[r2SCAN with half a core hole] reduced-density amorphous InGaZnO₄ (ρ = 4.75 g cm⁻³), O atom (neighbours Ga at 1.80 Å (which has 4 O), Zn at 1.90 Å (4 O), Zn at 2.01 Å (4 O); 1.72 Å from the defect) at an O vacancy (charge +2; the missing O was bonded to 1 In, 1 Ga and 1 Zn; nearest metals Zn at 1.7 Å, In at 2.3 Å, Ga at 2.3 Å, Ga at 3.3 Å and Zn at 3.5 Å), 1 eV smearing, energy calibration from the experimental ZnO peak position (remark: not checked against measurements; a learned potential made the glass): X-ray absorption cross section at the single peak of the oxygen K edge = 1.52 Mb
[HSE06 on r2SCAN geometries] GaAs in F-43m, cubic, phosphorus on the gallium sublattice at the As-core 90° Shockley partial dislocation, Burgers vector 1/6⟨112⟩, line along ⟨110⟩, glide plane (111), core structure: glide set, with the double-period reconstruction, one defect per 16.0 Å of line (remark: the same calculation in r2SCAN missed its lab check in Si; the core shifts or is rebuilt, so it depends on the defects' spacing; includes the potential of a charged line, which depends on the cell): defect–dislocation binding energy at EF = EV + 0.25 eV, positive for attraction = 0.22 eV, defect–dislocation binding energy at EF = EV + 1.11 eV, positive for attraction = 2.19 eV